First-principles data

With PET-OMat-S (machine-learned potential), we obtain for CuBS2 [P21] a GH of 33.52 GPa, a modulus of elasticity (Hill average) of 84.67 GPa, a Hill-averaged Poisson ratio of 0.263, a longitudinal sound velocity vl (polycrystalline) of 5.365 km/s, a polycrystalline shear wave velocity of 3.042 km/s and a Debye characteristic temperature from elastic data of 400.7 K.
Calculations on a neutral N interstitial defect in Nb2SC MAX phase (32-atom cell, μi = μi(pure element)) with PET-OMat-S (machine-learned potential) yield a ΔEf of 2.08 eV.
With BLYP, we obtain for Cu3AgRu2 [Amm2, No. 38] a density of states N(E) averaged over approximately EF ± 0.2 eV of 1.109 states/eV per atom.
Calculations on the Al4Rh3(0001) surface [R-3m, No. 166] (20.2 Å thin film) with SCAN+rVV10 (remark: doubtful: it includes the strain energy of another functional's geometry) yield a surface energy σ of 1.84 J/m^2.
With PET-OMat-S (machine-learned potential), we obtain for NbMoPt4 [Pmmm] a mean atomic volume of 15.8 Å3/atom.
Calculations on a neutral Pu-site vacancy in PuTe2 [P4/nmm, No. 129] (supercell of 24 atoms) with r2SCAN (remark: doubtful: the cell isn't fully relaxed) yield a density of states N(E) averaged over approximately EF ± 0.4 eV of 0.783 states/eV per atom, a spin polarization near the Fermi level of 73.24 %, a total spin moment per cell of 34.34 Bohr magnetons and a maximum local spin moment of 4.990 Bohr magnetons.
Calculations on a (10-10)-oriented slab of CuTi6Te2 (ca. 12 Å thick, in the ordered crystal's own setting, outermost Ti sites occupied by Hf) with mBEEF yield a density of states N(E) averaged over approximately EF ± 0.2 eV of 0.752 states/eV per atom, a spin polarization near the Fermi level of 16.29 % and a maximum local spin moment of 0.821 Bohr magnetons.
Calculations on the NbHf2C3(001) surface [I4/mmm, No. 139] (13.6 Å thin film) with PBEsol (remark: doubtful) yield a vacuum work function of 3.61 eV.
With LDA, we obtain for a Br substitutional on O (2-fold site) in V2MgO6 [C2/m, No. 12] (1 out of 36) (remark: doubtful: it includes the strain energy of another functional's geometry) a substitutional energy of 2.39 eV.
Calculations on SnZrGe2Si4O16 [Cm, No. 8] with MS2 yield a direction-averaged hole mass mh (harmonic mean) of 1.522 mₑ.
With r2SCAN, we obtain for a Ca substitutional on Sc (9-fold site) in Sc4N2Te3 [Pnma, No. 62] (1 out of 16) an a-axis length of 6.918 angstrom, a b-axis lattice constant of 11.20 angstrom, a c-axis lattice parameter of 10.70 angstrom, an average bond length at the dopant site (2 nearest neighbors) of 2.299 angstrom and a lattice volume change on a per-atom basis of 1.558 %.
Calculations on a neutral O interstitial defect in Ni6CoMn [C2/m, No. 12] (32-atom cell, μi = μi(pure element)) with PBEsol yield a ΔEf of -0.42 eV.
With PBEsol, we obtain for a (010)-oriented slab of Al2Ga3NP4 (thickness: approx. 8 Å, indexing: ordered cell) an a-axis length of 9.115 angstrom, a b-axis lattice constant of 12.30 angstrom, an average nearest-neighbor distance of 2.152 angstrom and a thickness between the outermost atoms of 6.293 angstrom.
Calculations on a F substitutional on N (site 1 of 2) in beta-Ta2N (1 out of 9) with TASK yield a density of states N(E) averaged over approximately EF ± 0.4 eV of 0.382 states/eV per atom.
With r2SCAN+SOC, we obtain for a Ge substitutional on As in NbTaCAs [P-3m1, No. 164] (1 out of 8) a substitutional energy of 0.62 eV.
Calculations on the AgLaCaTe3(110) surface [P2_1/m, No. 11] (7.7 Å thin film) with HSE12s yield a calculated band gap of 1.65 eV.
With r2SCAN, we obtain for P substituting for O (5-fold site) in Li3TaO4 [P2/c] (1 in 16) (remark: doubtful: it includes the strain energy of another functional's geometry) a substitutional energy of 7.69 eV.
With HSE03, we obtain for the (101) surface of Fe5Pt4Pd [P4/mmm] (10.6 Å film) a vacuum work function of 4.52 eV.
With PBEsol, we obtain for BiV5Zr6C2 [R3m, No. 160] (far configuration) a density of states N(E) averaged over approximately EF ± 0.4 eV of 1.144 states/eV per atom and a pair interaction energy (negative = attractive) of 0.426 eV.
With PET-OMat-S (machine-learned potential), we obtain for a Cu substitutional on Au (next to 12 Au) in Au3Ni [P4/mmm, No. 123] (1 out of 24) a substitutional energy of -0.01 eV.
With HSE06, we obtain for a P substitutional on S (next to 1 Mg and 3 Y) in CrY3Mg2S8 [R-3m, No. 166] (1 out of 16) (remark: doubtful: the moment doesn't fit the electron count, so bands are partly filled on this k-mesh) a calculated max. energy gap near EF of 1.209 eV, a calculated ε(lowest unoccupied) − ε(highest occupied) of 0.000 eV, a total spin moment per cell of 6 Bohr magnetons and a maximum local spin moment of 3.063 Bohr magnetons.
Calculations on the Hf4CN(100) surface [I4_1md, No. 109] (7.5 Å thin film) with BEEF-vdW yield a vacuum work function of 3.71 eV.
Calculations on the (010) surface of Mg2RhNiSb2 [Ibam] (18.6 Å film) with HISS yield a calculated band gap of 0.00 eV.
Calculations on Al5ScN6 [P31m, No. 157] with PBEsol yield a mean atomic volume of 11.0 Å3/atom.